[r2SCAN meta-GGA] Ba3Ru2O9 in R-3c, no. 167: ΔHf = -2.0 eV atom⁻¹
[r2SCAN meta-GGA] Ca3Pt2 in P4/mbm, no. 127, (001) facet: surface energy per unit area = 0.9 J/m^2
[r2SCAN meta-GGA] Ti3Re2C4 in R-3m, no. 166: shear modulus μ = 215 GPa, modulus of elasticity in tension = 520 GPa
[r2SCAN meta-GGA] Ga3F8 in C2/c, no. 15, neutral gallium vacancy (V(Ga)): net magnetic moment of the vacancy supercell relative to the pristine supercell = 1 μB
[r2SCAN meta-GGA] SrPd3O6 in Cmmm, no. 65: magnetization M = 0.0 μ_B/atom
[r²SCAN+U] Cr8PaTiSn7As7O48 in C2, no. 5: bulk modulus B = 218 GPa
[r²SCANh] Ga23Sn6IrO48 in P1, no. 1: volume per atom = 12 Å³ per atom
[r²SCAN+rVV10] RbGa3Te4 in Cm, no. 8: volume per atom = 34 Å³ per atom
[r2SCAN meta-GGA] Th2O2S in P-3m1, no. 164, (10-14) facet: vacuum work function = 2.0 eV
[r²SCAN+rVV10] Ca11LaCd10As9Se9 in Cm, no. 8, (001) facet: surface energy per unit area = 0.6 J/m^2
[DFT (PBEsol)] FeB-type YPt, (210) facet: surface energy per unit area = 1.2 J/m^2
[DFT (PBEsol)] Ti7Ta2Sn2C6As2 in P2/m, no. 10: ΔHf = -0.8 eV atom⁻¹
[r2SCAN meta-GGA] Li2CaZr2N4 in R-3m, no. 166: magnetization M = 0.0 μ_B/atom
[RPBE] ZrRuTe in F-43m, no. 216, (110) facet: ΔE_H (RPBE) = -0.44 eV
[r2SCAN meta-GGA] HfNb2Al2C2 in P-3m1, no. 164: ΔHf = -0.6 eV atom⁻¹
[r²SCAN+rVV10 with independent particles and HSE06's gap, where absorption reaches 1 per μm] Li6MgTe4 in Cmcm, no. 63, gap: HSE06, wavelength: 589, thickness: 500 (remark: 0.51 eV above the gap): absorption onset (α = 1 μm⁻¹) = 3.75 eV
[r2SCAN meta-GGA] CsSc16N16 in Cmmm, no. 65: bulk modulus B = 81 GPa
[r²SCAN+rVV10] Sb2As2Te3 in P-3m1, no. 164: ΔHf = 0.0 eV atom⁻¹
[r2SCAN meta-GGA] Sn3GeO8 in C2/c, no. 15, (010) facet: surface energy per unit area = 1.5 J/m^2
[r²SCAN+rVV10] Cs12O3Te2 in P21/m, no. 11: ΔHf = -1.1 eV atom⁻¹
[r²SCAN+rVV10] PbPtI6 in C2/c, no. 15: volume per atom = 38 Å³ per atom
[r²SCAN+D3] Rh2Pt3Bi2Sb4 in P-3m1, no. 164: density ρ = 11.84 g/cc, ΔE vs. competing phases = 86 meV/atom, density of states at the Fermi level = 0.50 per eV per atom
[HSE06 hybrid DFT] Si6P2S9 in C2: ΔHf = -0.6 eV atom⁻¹
[r²SCAN+D4] BiAsSe3 in P21/c: volume per atom = 28 Å³ per atom
[r²SCAN+rVV10] Cs2GaAlTe4 in C2/c, no. 15: ΔHf = -1.0 eV atom⁻¹
[HSEsol] Ag15CuCd8Ge8Se32 in P1: density ρ = 5.78 g/cc, ΔE vs. competing phases = 18 meV/atom
[r2SCAN meta-GGA] Th2HfC2Se2 in I4/mmm, no. 139: magnetization M = 0.0 μ_B/atom
[r2SCAN meta-GGA] RbMoS2 in P21/m, no. 11: largest atomic magnetic moment = 1.54 μB, net magnetization = 0.00 T, min(E_non-FM) − EFM = -87 meV per magnetic atom
[r²SCAN+U+rVV10] Ni3(HNO3)2(NO3)6 in P21/c (remark: the magnetic order is undecided): magnetization M = 0.2 μ_B/atom
[r²SCAN+rVV10] Hf8TaTlGa2C6Bi2 in R-3m: ΔHf = -0.8 eV atom⁻¹
[r2SCAN meta-GGA] Ta9Zn in Cmmm: magnetization M = 0.0 μ_B/atom
[r2SCAN meta-GGA] Zn4PS2Cl in I-42m, no. 121, (102) facet: surface energy per unit area = 0.6 J/m^2